Computed values

DFT-r2SCAN gives VSiP (space group P4/nmm) a formation energy of -0.53 eV/atom.